DFT results

the reaction C2H2* → 2 CH* on Mo(110) | harmonic transition-state theory on r²SCAN+rVV10//rev-vdW-DF2 (remark: the same calculation in rev-vdW-DF2 missed its lab check on barriers) | log10 of the rate constant of the forward reaction in s⁻¹ at 200 °C: 2.5 | log10 of the rate constant of the forward reaction in s⁻¹ at 300 °C: 4.4 | log10 of the rate constant of the forward reaction in s⁻¹ at 400 °C: 5.8 | log10 of the reverse rate constant in s⁻¹ at 300 °C, per site at unit coverages: 2.1 | common logarithm of the reaction probability per molecule striking the surface from the gas at 300 °C: 0.0
reaction Ru(CH2CHCHCH2)(PhEt)* + O* → Ru(CH2CHCHCH2)* + cyclo[C(CH2CH3)CH(O)CHCHCHCH]* on Ru(10-11), PhEt: ethylbenzene | harmonic transition-state theory on optB88-vdW//rev-vdW-DF2 (remark: the same calculation in rev-vdW-DF2 missed its lab check on barriers; a lower path, on which other bonds change too, may exist; further bonds break past the saddle) | log10 of the forward rate coefficient in s⁻¹ per surface site at 200 °C, for unit coverages of the reactants: -22.0 | log10 of the forward rate coefficient in s⁻¹ per surface site at 300 °C, for unit coverages of the reactants: -15.6 | log10 of the forward rate coefficient in s⁻¹ per surface site at 400 °C, for unit coverages of the reactants: -11.1 | log10 of the reverse rate constant in s⁻¹ at 300 °C, per site at unit coverages: -7.6